Within DFT-r2SCAN, FePt$_5$Bi (P4/mmm) (remark: metallic, and in good metals electrons carry most of the heat) is found to have a Pugh ratio (K/G) of 3.27, a longitudinal acoustic velocity of 3.79 km s⁻¹, a transverse wave speed c$_T$ of 1.76 km s⁻¹, an average sound velocity of 1.99 km s⁻¹, a θ$_{Debye}$ of 228 K and a minimum lattice thermal conductivity of 0.61 W/(m·K).
Within DFT-r2SCAN, Zn$_2$PN$_3$ (Cmc2$_1$) is found to have a Pugh ratio (K/G) of 1.87, a longitudinal acoustic velocity of 7.88 km s⁻¹, a transverse wave speed c$_T$ of 4.40 km s⁻¹, an average sound velocity of 4.90 km s⁻¹, a θ$_{Debye}$ of 667 K and a minimum lattice thermal conductivity of 1.9 W/(m·K).
C$_{12}$H$_{13}$NOS (P2$_1$) was studied in r2SCAN+rVV10, where its Pugh ratio (K/G) equals 2.03, its longitudinal acoustic velocity equals 3.53 km s⁻¹, its transverse wave speed c$_T$ equals 1.92 km s⁻¹, its average sound velocity equals 2.15 km s⁻¹, its θ$_{Debye}$ equals 303 K and its minimum lattice thermal conductivity equals 0.92 W/(m·K).
Within r2SCAN+U, Sr$_2$YCu$_2$FeO$_7$ (Ima2) is found to have a Pugh ratio (K/G) of 1.98, a longitudinal acoustic velocity of 6.18 km s⁻¹, a transverse wave speed c$_T$ of 3.40 km s⁻¹, an average sound velocity of 3.79 km s⁻¹, a θ$_{Debye}$ of 480 K and a minimum lattice thermal conductivity of 1.3 W/(m·K).
Within DFT-r2SCAN, LaWON$_2$ (P2$_1$/c) (remark: metallic, and in good metals electrons carry most of the heat) is found to have a Pugh ratio (K/G) of 2.19, a longitudinal acoustic velocity of 6.18 km s⁻¹, a transverse wave speed c$_T$ of 3.29 km s⁻¹, an average sound velocity of 3.68 km s⁻¹, a θ$_{Debye}$ of 469 K and a minimum lattice thermal conductivity of 1.3 W/(m·K).
Within r2SCAN+rVV10, NiV$_2$Se$_4$S$_2$ (C2/m) (remark: metallic, and in good metals electrons carry most of the heat) is found to have a Pugh ratio (K/G) of 1.98, a longitudinal acoustic velocity of 3.75 km s⁻¹, a transverse wave speed c$_T$ of 2.06 km s⁻¹, an average sound velocity of 2.30 km s⁻¹, a θ$_{Debye}$ of 258 K and a minimum lattice thermal conductivity of 0.62 W/(m·K).
Mg$_2$CoGe$_2$ (C2/m) was studied in DFT-r2SCAN (remark: metallic, and in good metals electrons carry most of the heat), where its Pugh ratio (K/G) equals 1.90, its longitudinal acoustic velocity equals 5.20 km s⁻¹, its transverse wave speed c$_T$ equals 2.89 km s⁻¹, its average sound velocity equals 3.22 km s⁻¹, its θ$_{Debye}$ equals 375 K and its minimum lattice thermal conductivity equals 0.93 W/(m·K).
Within DFT-r2SCAN, La$_5$Sc$_2$Mg (I4mm) (remark: metallic, and in good metals electrons carry most of the heat) is found to have a Pugh ratio (K/G) of 2.07, a longitudinal acoustic velocity of 3.14 km s⁻¹, a transverse wave speed c$_T$ of 1.70 km s⁻¹, an average sound velocity of 1.90 km s⁻¹, a θ$_{Debye}$ of 178 K and a minimum lattice thermal conductivity of 0.36 W/(m·K).
M'-LuTaO4 (P2/c) was studied in DFT-r2SCAN, where its Pugh ratio (K/G) equals 1.91, its longitudinal acoustic velocity equals 4.82 km s⁻¹, its transverse wave speed c$_T$ equals 2.68 km s⁻¹, its average sound velocity equals 2.98 km s⁻¹, its θ$_{Debye}$ equals 389 K and its minimum lattice thermal conductivity equals 1.1 W/(m·K).
Sc5Si3 (I4/mcm) was studied in DFT-r2SCAN (remark: metallic, and in good metals electrons carry most of the heat), where its Pugh ratio (K/G) equals 1.72, its longitudinal acoustic velocity equals 6.93 km s⁻¹, its transverse wave speed c$_T$ equals 3.97 km s⁻¹, its average sound velocity equals 4.41 km s⁻¹, its θ$_{Debye}$ equals 487 K and its minimum lattice thermal conductivity equals 1.1 W/(m·K).
Within DFT-r2SCAN, CaNi$_4$Zn (P$\bar{6}$m2) (remark: metallic, and in good metals electrons carry most of the heat) is found to have a Pugh ratio (K/G) of 2.01, a longitudinal acoustic velocity of 5.55 km s⁻¹, a transverse wave speed c$_T$ of 3.04 km s⁻¹, an average sound velocity of 3.39 km s⁻¹, a θ$_{Debye}$ of 419 K and a minimum lattice thermal conductivity of 1.1 W/(m·K).
Within DFT-r2SCAN, YGaIrO6 (P-31c) is found to have a Pugh ratio (K/G) of 2.34, a longitudinal acoustic velocity of 6.13 km s⁻¹, a transverse wave speed c$_T$ of 3.20 km s⁻¹, an average sound velocity of 3.58 km s⁻¹, a θ$_{Debye}$ of 464 K and a minimum lattice thermal conductivity of 1.3 W/(m·K).